{"compound": "AgCl(100)", "system": "reaction Ag* + Cl* + Hacac(g) → Ag vacancy + Ag(acac)(g) + HCl(g) at a top Ag atom (originally bonded to 4 Cl), 1.81 nm² supercell", "method": "r²SCAN+rVV10", "remark": "this method missed its lab check on which materials etch; the whole slab distorted, so it may not be the real surface", "overall reaction energy per atom removed [eV]": 3.74}
{"compound": "TiN(111), with a full layer of O in the places of the next N, after adsorbing 9.7 F per nm²", "system": "reaction HF(g) → F(surface) + 1/2 H2(g), 0.93 nm² supercell", "method": "RPBE//r²SCAN+rVV10", "remark": "not checked against measurements; a rebuilt layer, which a real surface needn't reach", "average reaction energy from zero to this coverage [eV]": -0.67}
{"compound": "OsHfSi", "space_group": "Ima2, orthorhombic", "system": "after r2SCAN structural relaxation, unit cell with c < a < b", "method": "HSE06 + Boltzmann transport with a constant mean free path", "remark": "the same calculation in r2SCAN missed its lab check; so anisotropic that a polycrystal's value can lie far from the mean", "ordinary R_H (B ∥ a, B → 0, 295 K) [×10⁻¹⁰ m³/C]": 12.2, "initial slope dρ_H/dB of the ordinary Hall resistivity for B ∥ b at 295 K (negative if electron-like) [×10⁻¹⁰ m³/C]": 8.07, "normal Hall coefficient at 295 K in a weak magnetic field parallel to c (negative for n-type conduction) [×10⁻¹⁰ m³/C]": -4.99, "orientationally averaged weak-field ordinary Hall coefficient at 295 K [×10⁻¹⁰ m³/C]": 5.10}
{"compound": "clean Ru(0001) surface", "system": "tricarbonyl(trimethylenemethane)ruthenium adsorbed on a full inhibitor layer of ethanol (bound by EtOH → C2H5O* + ½ H2; 5.7 per nm²), 1.57 nm² supercell, gas pressure 10 Pa", "method": "transition-state theory on r²SCAN+rVV10", "remark": "not checked against measurements; it binds more strongly between the inhibitors; rates may be too high at low temperature; with estimated vibrations", "log10 θ_eq of the intact molecule at 250 °C, neglecting reactions": -9.9}